Computed values

crystal	space group	method	mean Bader basin volume (Zr) [Å³]	mean Bader basin volume (Ti) [Å³]	mean Bader basin volume (Ni) [Å³]	mean Bader basin volume (Pd) [Å³]	mean Bader basin volume (As) [Å³]
Zr2TiNiPd3As4	Pm	r²SCAN	13.9	10.8	12.9	18.1	21.0